- rhombohedral Cr₂SrKRbO₈ [R3m, rhombohedral], (0001) biaxial strain, ε = +4.5%: SevenNet-0 (machine-learned potential) energy relative to the unstrained cell 11.47 meV/atom, mean in-plane stress, positive in tension 2.350 GPa
- rhombohedral Al₂Sc₃Y₃N₈ [R3m, rhombohedral], +1.5% uniaxial deformation along [11̄00]: r²SCAN+D3(BJ)-ATM energy relative to the unstrained cell 2.226 meV/atom, uniaxial stress, positive in tension 3.983 GPa
- tetragonal CrAgLiO₄ [I4̄, tetragonal], +2.4% uniaxial deformation along [001]: DFT-HSE06 mean transverse strain -1.105 %
- orthorhombic ordered Ga₀.₇₅Al₀.₂₅P₀.₅As₀.₅ [Fmm2, orthorhombic], (100) biaxial strain, ε = +1%: MS2 energy relative to the unstrained cell 2.352 meV/atom, mean in-plane stress, positive in tension 1.728 GPa
- monoclinic ordered Pb₂SnS₁.₅Se₁.₅ [Cm, monoclinic], (100) biaxial strain, ε = -1.5%: optB88-vdW volume 28.7 Å³/atom
- triclinic Ag₂BaGeSSe₃ [P1, triclinic]: evGW0@r²SCAN calculated band gap 1.37 eV
- cubic AlNi₂Cr [Pm3̄m, cubic]: SevenNet-0 (machine-learned potential) (remark: not the ground state) volume 11.9 Å³/atom
- Hf3S5Se [Cm]: PET-MAD-S 1.6+D3(BJ) (machine-learned potential) volume 22.9 Å³/atom